Compound	Symmetry	Case	Theory	Result	measured
NaScTe2	P-3m1, no. 164	-	evGW@r2SCAN	calculated smallest direct gap 3.148 eV	-
chalcopyrite InCuS2	-	under biaxial strain of +3% in the (001) plane	N12-SX	calculated smallest direct gap 1.245 eV; energy relative to the unstrained cell 8.212 meV/atom; mean in-plane stress, positive in tension 2.120 GPa	unstrained InCuS2 (chalcopyrite, I-42d): band gap = 1.53 eV (300 K)
Te3SeO8	C2, no. 5	under 2 GPa	DFT-r2SCAN	calculated smallest direct gap 3.467 eV	-
WZn2CaO6	R3, no. 146	-	DFT-HSE06	calculated smallest direct gap 4.571 eV	-
CsRbHOCl	P1	-0.75% biaxial strain in the (001) plane	HISS	calculated smallest direct gap 5.648 eV; energy relative to the unstrained cell 0.366 meV/atom; mean in-plane stress, positive in tension -0.272 GPa	-
AlNaPH	P63mc, no. 186	under 5 GPa	r2SCAN0	calculated smallest direct gap 4.786 eV	-
H	Pa-3	at 3 GPa	RS-DDH	calculated smallest direct gap 14.32 eV	H2 (solid, P63/mmc) at ambient pressure: band gap = 15.0 eV (solid molecular hydrogen)
Al3Ga3P4Sb2	Pmm2, no. 25	-	DD-RSH-CAM	calculated smallest direct gap 1.416 eV	-